DFT results

## hexagonal La2O3 (P-3m1), Sc on La's site, charge -1, spin 1/2, about Cs symmetry, nucleus: La with 7 O at 2.36 to 2.84 Å, 5.34 Å from the atom with the most spin
HSE06 results
remark: hardly checked against measurements for such a metal; the cell is far too small for this state; the orbital term is left out, and may be large; the isotropic part lacks core polarization
isotropic hyperfine constant a_iso of ¹³⁹La: -10.4 MHz
axial component T of the ¹³⁹La A-tensor (A∥ = a_iso + 2T): 3.55 MHz